| Compound | Symmetry | Case | Theory | Remark | Result |
|---|---|---|---|---|---|
| w-GaN:La with La at 8.33% of cation sites | - | (0001) thin film under -3% biaxial strain, one quasirandom Ga<sub>44</sub>La<sub>4</sub>N<sub>48</sub> supercell, monodomain state | GGA-PBEsol | not checked against measurements | elastic constant C11 319 GPa; elastic constant C12 160 GPa; elastic constant C13 117 GPa; elastic constant C33 359 GPa; elastic constant C44 67 GPa |
| HfZrO<sub>4</sub> | P-1 | hafnium-site lead (Pb<sub>Hf</sub>), atomically ordered alloy | HSE | spin-orbit coupling matters here, and is left out; the host's gap may be too narrow | transition level above valence band (0/-2) 3.12 eV; transition level below conduction band (0/-2) 2.33 eV |
| reaction RuF4* → RuF3* + F* on Al-terminated RuAl(100) precovered with 11.2 F per nm² | - | 1.07 nm² of surface per periodic cell | RPBE//rev-vdW-DF2 | this method puts whole depositions too far uphill; the surface itself rearranges; the layer rearranges into a higher form than its reference, and a lower one may exist | reaction energy (each species adsorbed separately) 0.10 eV |
| AlH(CH<sub>3</sub>)<sub>2</sub>Cl adsorbate on γ-phase TiAl(110) with Al termination | - | - | rev-vdW-DF2 | a bond is so stretched that an adsorbate may be little more than its pieces; some starts fell apart, so it may be short-lived | net Bader charge on the adsorbate -1.75 e; work function change on adsorption (one adsorbate per 1.37 nm²) 0.00 eV; highest harmonic wavenumber of the adsorbate 3018 cm-1 |
| reaction Ru(EtCp)(dmpd)* → Ru(cyclo[C(CHCH3)CHCHCHCH])(dmpd)* + H* on Ru(0001) precovered with 10.1 H per nm² | - | 1.59 nm² cell, dmpd: 2,4-dimethylpentadienyl | r2SCAN+rVV10//rev-vdW-DF2 | the same calculation in rev-vdW-DF2 missed its lab check on clean surfaces' barriers; the search may have missed a lower arrangement of the layer; any barrier to entering the layer is left out | energy of the transition state relative to the gas-phase reactant -1.20 eV |
| monoclinic ZrO<sub>2</sub>(-111), hydroxylated (4.5 bridging OH per nm²) | - | reaction [C6H5N]H* + HfCl4 → [C6H5N]HfCl3* + HCl at a full inhibitor layer of aniline (bound by aniline + OH* → C6H6N* + H2O; 2.3 per nm²), supercell area 1.33 nm², p<sub>gas</sub> = 10 Pa | transition-state theory on ωB97M-V//r2SCAN+rVV10 | not checked against measurements; a higher saddle may lie on the way; from a constrained structure, not a true saddle; the true top may be higher; with estimated vibrations | log10 of the net rate per site in s⁻¹, ignoring competing reactions (150 °C) -4.4; log10 of the net rate per site in s⁻¹, ignoring competing reactions (250 °C) -1.1; log10 of the net rate per site in s⁻¹, ignoring competing reactions (350 °C) 1.2 |
| tetragonal (P42/nmc) HfO2 with La on 6.25% of the cation sites and compensating vacancies on 1.56% of the O sites | - | clamped to the polar phase's (111) plane at 0% biaxial strain, in its own lowest orientation, one quasi-random Hf30La2O63 cell | r2SCAN+rVV10 | not checked against measurements; the tetragonal cell is distorted, and is tetragonal only on average | calculated band gap (counting any defect levels) 4.65 eV |
| non-crystalline InGaZnO<sub>4</sub> formed by cooling at 3 kelvin per picosecond | - | Ga atom (bonded to 4 O; 3.06 Å from the defect) at interstitial H (charge -1; as a hydroxyl; nearest metals Zn at 2.5 Å, Ga at 2.7 Å, Ga at 2.8 Å, Zn at 2.8 Å and In at 2.9 Å) | LAK on r2SCAN geometries | such values missed their lab check; a learned potential made the glass; metals trap two of the electrons, and in HSE06 such forms are almost never as stable as charge +1; the sign means little, as η is near 1 | quadrupole coupling C_Q of ⁷¹Ga -15.1 MHz |
| a shorted capacitor of polar (Pca21) Hf0.5Zr0.5O2 (001) between NbN(001) electrodes | - | 8 cation planes thick, ordered alloy, rock-salt NbN strained to fit the film, abrupt single-domain model, polarization counted from cubic fluorite | LDA on r2SCAN+rVV10 geometries | not checked against measurements; the electrode is strained by up to 6.6%; the film became distorted at an interface | out-of-plane electric field in the film (negative if it opposes the polarization) -4.0 MV/cm |
| Si<sub>3</sub>N<sub>4</sub>/Al<sub>0.25</sub>Ga<sub>0.75</sub>N system (polar Al<sub>0.25</sub>Ga<sub>0.75</sub>N orientations) | - | Si dangling bond (backed by three N) (charge -1; 1.0 Å into the amorphous Si3N4 from the interface at the N face (000-1) of Al0.25Ga0.75N; nearest its centre are Si at 0.0 Å, N at 1.9 Å and N at 1.9 Å) in a stack | PBEsol on HSE06 geometries | atoms' shifts narrowly missed their lab check; one small model of the interface | initial-state Al 2p binding-energy shift caused by the defect (one atom 2.9 Å from the defect's centre) -0.48 eV; initial-state Si 2p binding-energy shift caused by the defect (one atom 3.0 Å from the defect's centre) -0.64 eV; initial-state Ga 2p binding-energy shift caused by the defect (one atom 3.1 Å from the defect's centre) -0.43 eV; initial-state Ga 2p binding-energy shift caused by the defect (one atom 3.2 Å from the defect's centre) -0.49 eV; initial-state Si 2p binding-energy shift caused by the defect (one atom 3.4 Å from the defect's centre, the lower in value of 2 sorts there) -0.57 eV; initial-state Si 2p binding-energy shift caused by the defect (one atom 3.4 Å from the defect's centre, the higher in value of 2 sorts there) -0.49 eV |
| wurtzite AlN | - | carbon interstitial defect (C<sub>i</sub>), charge state -2, free-carrier scattering neglected, defect concentration 1 × 10²⁰ cm⁻³, T = 300 K, RTA | PBEsol (partly with r2SCAN force constants) + T-matrix and Boltzmann transport | the same calculation in r2SCAN missed its lab check on dopants that give free carriers; the defect's scattering is probably a little low; from a small supercell, whose images affect the defect strongly | phonon frequency (below which 50% of the heat is carried) 3.2 THz; phonon mean free path (below which 50% of the heat is carried) 330 nm |
| the gas-phase dissociative ionization e⁻ + MoF4Cl2 → MoF4Cl⁺ + Cl + 2 e⁻ | - | - | PBE0-D3(BJ)//ωB97X-D3(BJ) | not checked against measurements | thermochemical threshold energy at 0 K 11.55 eV |
| anatase-type TiO<sub>2</sub> containing 1 interstitial Li and 1 Ti-site Ga for every 16 formula units | - | lowest-energy configuration found, zero stress, space group C2 | r2SCAN+rVV10 | not checked against measurements | effective coordination number of Ga 5.9; largest displacement of Ga from its ideal site 0.03 Å; largest displacement of O from its ideal site 0.06 Å; mean bond length of Li 1.877 Å; shortest bond of Li 1.869 Å; effective coordination number of Li 4 |
| the gas-phase reaction SiBr4 + HF → SiFBr3 + HBr | - | - | transition-state theory on ωB97M(2)//PBE0-D3(BJ) | not checked against measurements; the barrier from the reactants' complex may be much higher | log10 of the rate per molecule in s⁻¹ under 100 Pa of the co-reactant (200 °C) -10.9; log10 of the rate per molecule in s⁻¹ under 100 Pa of the co-reactant (300 °C) -8.4; log10 of the rate per molecule in s⁻¹ under 100 Pa of the co-reactant (400 °C) -6.6 |
| the aqueous equilibrium [Al(C2H5O7P2)(H2O)4] ⇌ [Al(C2H4O7P2)(H2O)4]⁻ + H⁺ | - | ligand, in any protonation state: 1-hydroxyethane-1,1-diphosphonate | r2SCAN-D4/SMD//B3LYP-D4 with 12 explicit outer waters | the same calculation in ωB97M-V/SMD missed its lab check; the method's mean absolute error on like measurements is 2.6 log units | pKa at 25 °C 3.4 |
| t-phase HfO<sub>2</sub> (P42/nmc) with 6.25% Gd (cation-site basis) and 1.56% compensating O vacancies (O-site basis) | - | in-plane lattice fixed to the polar phase's (001) plane at +2% biaxial strain, most stable orientation of this phase, one Hf<sub>30</sub>Gd<sub>2</sub>O<sub>63</sub> special quasirandom structure | DFT-LDA | not checked against measurements; the tetragonal cell is distorted, and is tetragonal only on average | mean optical permittivity 4.97 |
| clean (110) surface of molybdenum | - | Cl atom (bonded to 3 Mo of the surface; one of 3 alike) of reacted Si(nPr)Cl3 (split into C3H7Si (on Mo) and 3 × Cl (on Mo)), θ = 0.89 nm⁻² | PBEsol ΔSCF on r2SCAN+rVV10 geometries | not checked against measurements; other products may be lower | core-level Cl 2p3/2 binding-energy shift (relative to Cl bonded to Si in gaseous Si(nPr)Cl3, after adding the adsorbate-free surface's work function) -2.05 eV |
| gas-phase dissociation Ir(allyl)(CO)⁺ → Ir(allyl) + CO⁺ | - | - | ωB97M-V//ωB97X-D3(BJ) | not checked against measurements | dissociation energy at 0 K 9.38 eV |
| reaction SiCl3CH3* → SiCl2CH3* + Cl* on Si-terminated ZrSi2(021) (axes c < a < b) | - | - | harmonic transition-state theory on rev-vdW-DF2 | this method missed its lab check on barriers; DFT didn't follow the whole path | log10 of the forward rate constant in s⁻¹ (200 °C) 8.7; log10 of the forward rate constant in s⁻¹ (300 °C) 9.3; log10 of the forward rate constant in s⁻¹ (400 °C) 9.7; log10 of the backward rate constant in s⁻¹ (300 °C, per site at unit coverages) -3.7; log10 of the reaction probability per collision from the gas (300 °C) -3.6 |
| SnBr<sub>2</sub>⁻ formation by electron attachment to gas-phase SnClBr<sub>2</sub> with loss of a neutral chlorine atom | - | - | B2GP-PLYP-D3(BJ)//ωB97X-D3(BJ) | not checked against measurements | thermochemical threshold energy at 0 K 0.16 eV |
| reaction IrCl3* + Si* → IrCl2* + SiCl* on Si-terminated IrSi(011) (axes b < a < c) | - | - | harmonic transition-state theory on r2SCAN+rVV10//rev-vdW-DF2 | the same calculation in rev-vdW-DF2 missed its lab check on barriers; the surface itself rearranges; a lower path, on which other bonds change too, may exist; the path may not begin at the reactant's pose | log10 of the backward rate constant in s⁻¹ (300 °C, per site at unit coverages) 1.6 |
| gaseous SbBr | - | name: antimony monobromide | ωB97X-D3(BJ) | - | Sb-Br distance 2.466 Å |
| the gas-phase dissociation Fe(CO)3(N2) → Fe(CO)2(N2) + CO | - | - | B2GP-PLYP-D3(BJ)//ωB97X-D3(BJ) | not checked against measurements; spin-contaminated; a ground state's spin is unsure; an electronic state is unsure | bond dissociation energy at 0 K 2.08 eV |
| a 6-atom Mo cluster on Pt(111) | - | unreacted with the surface | r2SCAN+rVV10 | this method missed its lab check; rests on an intact structure that is metastable against reacting with the surface; the program warned about an electronic state | energy of the heaped or upright form less the flat-lying form 0.53 eV |